the uncharged aqueous species [WO(C$_3$H$_2$O$_4$)(OH)(H$_2$O)$_2$] (distorted octahedral, doublet, ligand bound by 2 carboxyl O; ligand, in any protonation state: malonate) was studied in B3LYP-D4/C-PCM with no outer waters, where its O-H bond length of the most positive H equals 0.974 Å, its zero-point energy equals 316.0 kJ/mol and its coordination number of W equals 6.